crystalline AgTa on amorphous Al2O3 with 4.5 O/nm² between them
functional: r2SCAN meta-GGA
remark: a learned potential made the glass
work function of the parted electrode: 4.586 eV
unrelaxed work of separation: 2.268 J/m²

crystalline Nb3HfC4 on amorphous ZrO2 with 4.5 O/nm² between them
functional: r2SCAN meta-GGA
remark: a learned potential made the glass
work function of the parted electrode: 5.138 eV

OsTi deposited on HfO2
functional: r2SCAN meta-GGA
remark: a learned potential made the glass
work function of the parted electrode: 3.482 eV
unrelaxed work of separation: 3.422 J/m²

crystalline MoC deposited on HfO2, interfacial oxygen 4.5 nm⁻²
functional: r2SCAN meta-GGA
remark: a learned potential made the glass
work function of the parted electrode: 5.570 eV

largely disordered PbPd on amorphous HfSiO4 with 4.5 O/nm² between them
functional: r2SCAN meta-GGA
remark: a learned potential made the glass
work function of the parted electrode: 4.115 eV

crystalline Sc3Lu deposited on HfO2, interfacial oxygen 7 nm⁻²
functional: r2SCAN meta-GGA
remark: a learned potential made the glass
work function of the parted electrode: 3.273 eV
unrelaxed work of separation: 3.535 J/m²

crystalline Ti3HfN4 deposited on HfSiO4, interfacial oxygen 2 nm⁻²
functional: r2SCAN meta-GGA
remark: a learned potential made the glass
work function of the parted electrode: 4.299 eV
unrelaxed work of separation: 2.371 J/m²

crystalline TiW on amorphous ZrO2
functional: r2SCAN meta-GGA
remark: a learned potential made the glass
work function of the parted electrode: 4.542 eV
unrelaxed work of separation: 4.137 J/m²

crystalline ScTiN2 deposited on HfO2, interfacial oxygen 4.5 nm⁻²
functional: r2SCAN meta-GGA
remark: a learned potential made the glass
work function of the parted electrode: 5.713 eV

largely disordered HfRu deposited on HfSiO4, interfacial oxygen 4.5 nm⁻²
functional: r2SCAN meta-GGA
remark: a learned potential made the glass
work function of the parted electrode: 3.920 eV

crystalline Mo3WC4 deposited on ZrO2, interfacial oxygen 4.5 nm⁻²
functional: r2SCAN meta-GGA
remark: a learned potential made the glass
work function of the parted electrode: 5.523 eV

crystalline HfRe on amorphous HfO2 with 2 O/nm² between them
functional: r2SCAN meta-GGA
remark: a learned potential made the glass
work function of the parted electrode: 4.173 eV
unrelaxed work of separation: 3.937 J/m²

CuTc deposited on ZrO2
functional: r2SCAN meta-GGA
remark: a learned potential made the glass
work function of the parted electrode: 4.178 eV
unrelaxed work of separation: 1.604 J/m²

crystalline CdW deposited on Al2O3, interfacial oxygen 7 nm⁻²
functional: r2SCAN meta-GGA
remark: a learned potential made the glass
work function of the parted electrode: 4.881 eV
unrelaxed work of separation: 1.933 J/m²

Fe3Zr on amorphous Al2O3
functional: r2SCAN meta-GGA
remark: a learned potential made the glass
work function of the parted electrode: 3.366 eV
unrelaxed work of separation: 3.351 J/m²

crystalline MoTaN2 deposited on HfO2, interfacial oxygen 4.5 nm⁻²
functional: r2SCAN meta-GGA
remark: a learned potential made the glass
work function of the parted electrode: 5.933 eV